Crystal  Symmetry  Case  Method  Optical absorption of the free-standing film at λ = 589 nm [%]  Optical absorption of the free-standing film at λ = 193 nm [%]
SiN2  Pa-3  (001) surface, 11.1 Å film  TASK  0.000  2.813
trigonal NbTa₂(10-10) surface  P-3m1  d_slab = 12.0 Å  r²SCAN  20.75  21.79
ScTaO4  P2/m  sheet, 3 layers  rVV10  0.000  17.01